CdS [P63mc] (wurtzite structure, in tension along [10-10], other stresses relaxed) was studied in r2SCAN, where its σ$_{true}$ at 15% tensile strain equals 7.89 GPa, its σ$_{true}$ at 17.5% tensile strain equals 8.86 GPa, its σ$_{true}$ at 19.4% tensile strain equals 9.30 GPa, its σ$_{true}$ at 20% tensile strain equals 9.41 GPa and its σ$_{true}$ at 20.3% tensile strain equals 9.42 GPa.
Within PBEsol, InAs [F$\bar{4}$3m, no. 216] (uniaxial tension along [111] superimposed on a constant hydrostatic pressure of 4 GPa, other stress components relaxed, stress and strain relative to the hydrostatic state) is found to have a σ$_{true}$ at 15% tensile strain of 12.9 GPa, a σ$_{true}$ at 17.5% tensile strain of 14.1 GPa, a σ$_{true}$ at 20% tensile strain of 14.8 GPa, a σ$_{true}$ at 22.5% tensile strain of 15.1 GPa, a σ$_{true}$ at 25% tensile strain of 15.0 GPa and a σ$_{true}$ at 27.5% tensile strain of 14.8 GPa.
Mo$_5$Si$_3$ [I4/mcm, no. 140] (W$_5$Si$_3$-type, uniaxial tension along [100], other stress components relaxed) was studied in PBEsol, where its σ$_{true}$ at 1% tensile strain equals 3.52 GPa, its σ$_{true}$ at 2.5% tensile strain equals 8.21 GPa, its σ$_{true}$ at 5% tensile strain equals 14.5 GPa, its σ$_{true}$ at 7.5% tensile strain equals 19.1 GPa, its σ$_{true}$ at 10% tensile strain equals 22.3 GPa and its σ$_{true}$ at 12.5% tensile strain equals 24.3 GPa.
Al$_3$Sc [Pm$\bar{3}$m, no. 221] (ordered fcc (L1_2), tensile axis ∥ [221], σ$_{ij}$ = 0 except for the axial component) was studied in r2SCAN, where its σ$_{true}$ at 1% tensile strain equals 1.91 GPa, its σ$_{true}$ at 2.5% tensile strain equals 4.46 GPa, its σ$_{true}$ at 5% tensile strain equals 7.83 GPa, its σ$_{true}$ at 7.5% tensile strain equals 10.1 GPa, its σ$_{true}$ at 10% tensile strain equals 10.9 GPa and its σ$_{true}$ at 12.5% tensile strain equals 11.6 GPa.
An ordered alloy with iridium at a site fraction x = 1/8 on the titanium sublattice of TiN [Fm$\bar{3}$m, no. 225] (neutral Ti7IrN8 cell of symmetry Fm-3m, in tension along [100], other stresses relaxed) was studied in r2SCAN, where its σ$_{true}$ at 27.5% tensile strain equals 24.1 GPa.
Within RPBE, an ordered alloy with tin at a site fraction x = 1/8 on the gallium sublattice of GaAs [F$\bar{4}$3m, no. 216] (charge-neutral Ga$_7$SnAs$_8$ cell with F$\bar{4}$3m symmetry, under [111] uniaxial tensile stress, remaining stresses zero) is found to have a σ$_{true}$ at 1% tensile strain of 0.61 GPa, a σ$_{true}$ at 2.5% tensile strain of 1.80 GPa, a σ$_{true}$ at 5% tensile strain of 3.65 GPa, a σ$_{true}$ at 7.5% tensile strain of 5.39 GPa, a σ$_{true}$ at 10% tensile strain of 6.81 GPa and a σ$_{true}$ at 12.5% tensile strain of 7.78 GPa.
Within RPBE, CuI [F-43m] (in tension along [100], other stresses relaxed) (remark: past the first instability in r2SCAN) is found to have a σ$_{true}$ at 60% tensile strain of 10.9 GPa, a σ$_{true}$ at 62.5% tensile strain of 10.9 GPa, a σ$_{true}$ at 65% tensile strain of 10.8 GPa, a σ$_{true}$ at 67.5% tensile strain of 10.8 GPa and a σ$_{true}$ at 70% tensile strain of 10.7 GPa.
Within RPBE, RuSi [Pm$\bar{3}$m, no. 221] (uniaxial tension along [111] superimposed on a constant hydrostatic pressure of 8 GPa, other stress components relaxed, stress and strain relative to the hydrostatic state) (remark: past the first instability in r2SCAN) is found to have a σ$_{true}$ at 40% tensile strain of 21.8 GPa.
Within PBEsol, ZrC [Fm$\bar{3}$m, no. 225] (under uniaxial tension along [111], all other stress components relaxed) (remark: past the first instability in r2SCAN) is found to have a σ$_{true}$ at 17.5% tensile strain of 57.4 GPa, a σ$_{true}$ at 20% tensile strain of 62.7 GPa, a σ$_{true}$ at 22.5% tensile strain of 67.2 GPa, a σ$_{true}$ at 25% tensile strain of 71.0 GPa, a σ$_{true}$ at 27.5% tensile strain of 74.0 GPa and a σ$_{true}$ at 30% tensile strain of 76.2 GPa.
Within RPBE, an ordered alloy with zinc at a site fraction x = 1/16 on the germanium sublattice of Ge [Fd$\bar{3}$m, no. 227] (charge-neutral Ge$_{15}$Zn cell with F$\bar{4}$3m symmetry, under [111] uniaxial tensile stress, remaining stresses zero) is found to have a σ$_{true}$ at 15% tensile strain of 9.84 GPa, a σ$_{true}$ at 17.5% tensile strain of 10.2 GPa, a σ$_{true}$ at 20% tensile strain of 10.0 GPa and a σ$_{true}$ at 22.5% tensile strain of 9.72 GPa.
Within RPBE, SnO2 [P42/mnm] (rutile-type structure, in tension along [110], other stresses relaxed) (remark: past the first instability in r2SCAN) is found to have a σ$_{true}$ at 10% tensile strain of 16.7 GPa, a σ$_{true}$ at 12.5% tensile strain of 17.6 GPa, a σ$_{true}$ at 13.6% tensile strain of 17.8 GPa, a σ$_{true}$ at 15% tensile strain of 17.5 GPa and a σ$_{true}$ at 17.5% tensile strain of 16.9 GPa.
Within PBEsol, ZrAl$_3$ [I4/mmm, no. 139] (DO₂₃, stretched along [001] with transverse and shear stresses relaxed) is found to have a σ$_{true}$ at 1% tensile strain of 1.96 GPa, a σ$_{true}$ at 2.5% tensile strain of 4.69 GPa, a σ$_{true}$ at 5% tensile strain of 8.93 GPa, a σ$_{true}$ at 7.5% tensile strain of 12.8 GPa, a σ$_{true}$ at 10% tensile strain of 16.0 GPa and a σ$_{true}$ at 12.5% tensile strain of 18.5 GPa.
Within PBEsol, ZrN [Fm$\bar{3}$m, no. 225] (uniaxial tension along [100] superimposed on a constant hydrostatic pressure of 8 GPa, other stress components relaxed, stress and strain relative to the hydrostatic state) (remark: past the first instability in r2SCAN) is found to have a σ$_{true}$ at 10% tensile strain of 36.2 GPa, a σ$_{true}$ at 12.5% tensile strain of 37.7 GPa, a σ$_{true}$ at 15% tensile strain of 37.4 GPa and a σ$_{true}$ at 17.5% tensile strain of 36.6 GPa.
SnS2 [P-3m1] (1T polytype, in tension along [10-10], other stresses relaxed) was studied in optB88-vdW, where its σ$_{true}$ at 1% tensile strain equals 1.04 GPa, its σ$_{true}$ at 2.5% tensile strain equals 2.50 GPa, its σ$_{true}$ at 5% tensile strain equals 4.65 GPa, its σ$_{true}$ at 7.5% tensile strain equals 6.42 GPa, its σ$_{true}$ at 10% tensile strain equals 7.78 GPa and its σ$_{true}$ at 12.5% tensile strain equals 8.70 GPa.
Within PBEsol, La2O3 [P-3m1] (A-type structure, in tension along [2-1-10], other stresses relaxed) (remark: past the first instability in r2SCAN) is found to have a σ$_{true}$ at 7.5% tensile strain of 6.51 GPa, a σ$_{true}$ at 10% tensile strain of 8.47 GPa, a σ$_{true}$ at 12.5% tensile strain of 10.4 GPa, a σ$_{true}$ at 15% tensile strain of 12.1 GPa, a σ$_{true}$ at 17.5% tensile strain of 13.5 GPa and a σ$_{true}$ at 20% tensile strain of 14.7 GPa.